Simulation summary

[r²SCAN with HSE06 band edges] cubic O₃Sc₂, substitutional Si on the O site, growth conditions chosen to minimise the dopant's formation energy, chemical potentials of 0 eV (Si) and -5.27 eV (O) referenced to the elements (remark: an unsure finite-size correction; not checked against measurements): formation energy with Fermi level at valence band top (charge +6) = -14.91 eV, formation energy with Fermi level at valence band top (charge +5) = -12.09 eV, formation energy with Fermi level at valence band top (charge +4) = -9.90 eV, formation energy with Fermi level in mid gap = 1.49 eV
[r²SCAN with HSE06 band edges] monoclinic ordered In₀.₁₂₅Al₀.₈₇₅N (space group Cm, #8), substitutional Fe on the In site, chemically ordered alloy, μ − μ_element = -0.11 eV for Fe and 0 eV for In (remark: the defect may not keep this charge in a larger cell; not checked against measurements): formation energy with Fermi level at valence band top (charge +3) = -1.34 eV
[r²SCAN+rVV10 with HSE06 band edges] CdI2-type HfS₂, substitutional Cu on the Hf site, growth conditions chosen to minimise the dopant's formation energy, chemical potentials of -0.41 eV (Cu) and -5.1 eV (Hf) referenced to the elements (remark: not checked against measurements): formation energy with Fermi level at valence band top (charge +1) = 2.34 eV, formation energy with Fermi level at valence band top (charge 0) = 2.41 eV, formation energy with Fermi level at valence band top (charge -1) = 2.71 eV, formation energy with Fermi level in mid gap = 1.78 eV
[r²SCAN with HSE06 band edges] cubic ordered In₀.₂₅Al₀.₇₅P (space group P-43m, #215), substitutional Er on the In site, alloy with ordered site occupancies, growth conditions best suited to forming the defect, μ_Er − μ_Er(elemental) = -2.9 eV, μ_In − μ_In(elemental) = 0 eV (remark: the guest's 4f shell is frozen; not checked against measurements): formation energy with Fermi level at valence band top (charge 0) = 2.00 eV, formation energy with Fermi level in mid gap = 2.00 eV
[r²SCAN with HSE06 band edges] orthorhombic CN₄Si₂ (space group Aea2, #41), substitutional Sn on the C site, at chemical potentials of 0 eV (Sn) and 0 eV (C) with respect to the elemental reference phases (remark: the host itself is unstable; the chemical potentials are unsure; not converged with the cell's size; not checked against measurements): formation energy with Fermi level at valence band top (charge +2) = 2.90 eV, formation energy with Fermi level at valence band top (charge 0) = 4.31 eV, formation energy with Fermi level at valence band top (charge -1) = 7.08 eV, formation energy with Fermi level at valence band top (charge -2) = 10.60 eV, formation energy with Fermi level in mid gap = 4.19 eV
[r²SCAN+rVV10 with HSE06 band edges] BiSbTe3 (space group P2/m), Fe on Bi's site, an ordered alloy, in the growth that favours it most, with chemical potentials relative to the elements of -0.1 eV for Fe and -0.52 eV for Bi (remark: an unsure finite-size correction; the defect may not keep this charge in a larger cell; not checked against measurements): formation energy with Fermi level at valence band top (charge -2) = 1.65 eV
[r²SCAN+rVV10 with HSE06 band edges] zinc-blende GaSb, Au at an interstitial site, at the chemical-potential limit giving the lowest formation energy, Δμ(Au) = -0.06 eV (elemental reference) (remark: an unsure finite-size correction; a lower state may be missing; not checked against measurements): formation energy with Fermi level at valence band top (charge +1) = 1.40 eV, formation energy with Fermi level at valence band top (charge 0) = 2.20 eV, formation energy with Fermi level in mid gap = 1.84 eV
[r²SCAN+rVV10 with HSE06 band edges] In3AlAs4 (space group P-43m), Mn on Al's site, an ordered alloy, in the growth that favours it most, with chemical potentials relative to the elements of -1.04 eV for Mn and -1.22 eV for Al (remark: the defect may not keep this charge in a larger cell; not checked against measurements): formation energy with Fermi level at valence band top (charge +2) = 1.72 eV, formation energy with Fermi level at valence band top (charge +1) = 1.37 eV
[r²SCAN with HSE06 band edges] MgZnO2 (space group Pmc21), K on Mg's site, an ordered alloy, in the growth that favours it most, with chemical potentials relative to the elements of -1.68 eV for K and -4.85 eV for Mg (remark: the host itself is unstable; the chemical potentials are unsure; not converged with the cell's size; not checked against measurements): formation energy with Fermi level at valence band top (charge +1) = 3.09 eV, formation energy with Fermi level at valence band top (charge -1) = 3.76 eV, formation energy with Fermi level in mid gap = 1.83 eV
[r²SCAN+rVV10 with HSE06 band edges] monoclinic As₂Se₃ (space group C2/m, #12), Mn at an interstitial site, at the chemical-potential limit giving the lowest formation energy, Δμ(Mn) = -1.78 eV (elemental reference) (remark: a lower state may be missing; not checked against measurements): formation energy with Fermi level at valence band top (charge +2) = 0.03 eV, formation energy with Fermi level at valence band top (charge +1) = 1.07 eV, formation energy with Fermi level at valence band top (charge 0) = 1.93 eV, formation energy with Fermi level at valence band top (charge -1) = 2.47 eV, formation energy with Fermi level at valence band top (charge -2) = 4.44 eV, formation energy with Fermi level in mid gap = 1.09 eV
[r²SCAN+rVV10 with HSE06 band edges] wurtzite CdS (space group P6₃mc, #186), substitutional Ir on the Cd site, growth conditions chosen to minimise the dopant's formation energy, chemical potentials of 0 eV (Ir) and -0.7 eV (Cd) referenced to the elements (remark: an unsure finite-size correction; not checked against measurements): formation energy with Fermi level at valence band top (charge +3) = 1.20 eV
[r²SCAN with HSE06 band edges] ferroelectric LiO₃Ta, Fe at an interstitial site, at the chemical-potential limit giving the lowest formation energy, Δμ(Fe) = 0 eV (elemental reference) (remark: a lower state may be missing; the guest may have taken a host atom's site; not checked against measurements): formation energy with Fermi level at valence band top (charge +3) = -9.02 eV, formation energy with Fermi level at valence band top (charge +2) = -5.73 eV, formation energy with Fermi level at valence band top (charge +1) = -1.24 eV, formation energy with Fermi level in mid gap = -0.86 eV
[r²SCAN+rVV10 with HSE06 band edges + a hydrogenic model with r²SCAN's band mass] zinc-blende CdTe (space group F-43m), Li on Cd's site, in the growth that favours it most, with chemical potentials relative to the elements of -1.77 eV for Li and -1.03 eV for Cd (remark: not checked against measurements): formation energy with Fermi level at valence band top (charge 0) = 0.95 eV
[r²SCAN+rVV10 with HSE06 band edges] rhombohedral Bi₃SbTe₆ (space group R-3m, #166), substitutional N on the Te site, site 6c of an ordered alloy, 3 Bi neighbours, ⟨d⟩ = 3.07 Å, most favourable growth regime, elemental-referenced chemical potentials of -1.03 eV (N) and -0.22 eV (Te) (remark: a lower state may be missing; not checked against measurements): formation energy with Fermi level at valence band top (charge -1) = 3.69 eV, formation energy with Fermi level in mid gap = 3.34 eV
[r²SCAN with HSE06 band edges] cubic BN (space group F-43m, #216), Ag at an interstitial site, at the chemical-potential limit giving the lowest formation energy, Δμ(Ag) = 0 eV (elemental reference) (remark: a lower state may be missing; not converged with the cell's size; not checked against measurements): formation energy with Fermi level at valence band top (charge 0) = 19.98 eV, formation energy with Fermi level at valence band top (charge -2) = 28.95 eV
[r²SCAN+rVV10 with HSE06 band edges] gamma-InSe (space group R3m), interstitial Ag, in the growth that favours it most, with chemical potentials relative to the elements of 0 eV for Ag (remark: a lower state may be missing; not checked against measurements): formation energy with Fermi level at valence band top (charge +1) = 0.21 eV, formation energy with Fermi level at valence band top (charge -1) = 2.98 eV, formation energy with Fermi level in mid gap = 0.79 eV